Calculated properties

* Pb3Se2Te in No. 164, -0.75% isotropic strain within the (0001) plane: GFN1-xTB (tight binding) lowest optical phonon at the zone centre (negative if imaginary) -54.05 cm⁻¹